Calculated properties

At the rSCAN level, CdInGaSiAs4 [I-4] (remark: doubtful: it includes the strain energy of another functional's geometry) shows an energy relative to the composition-weighted average of CdIn₂SiAs₄ and CdGa₂SiAs₄ in their I4̄2m forms of -1.296 meV atom⁻¹.